Ti3Cu2Pd (No. 123), at the lattice parameters of Ti3Ir2Pd | r2SCAN meta-GGA | density of states within about 0.2 eV of the Fermi level: 1.418 states/eV per atom | Drude plasma energy (mean over directions): 4.437 eV | Drude plasma energy (in the basal plane): 5.142 eV | Drude plasma energy (along c): 2.487 eV | resistivity times mean free path, ρλ (mean over directions): 7.749 10⁻¹⁶ Ω m² | resistivity times mean free path, ρλ (in the basal plane): 5.848 10⁻¹⁶ Ω m²
CaCd2As2 (No. 139), at the lattice parameters of CaAg2As2 | r2SCAN meta-GGA | density of states within about 0.2 eV of the Fermi level: 0.201 states/eV per atom | Drude plasma energy (mean over directions): 3.804 eV | Drude plasma energy (in the basal plane): 2.560 eV | Drude plasma energy (along c): 5.504 eV | resistivity times mean free path, ρλ (mean over directions): 29.32 10⁻¹⁶ Ω m² | resistivity times mean free path, ρλ (in the basal plane): 50.36 10⁻¹⁶ Ω m²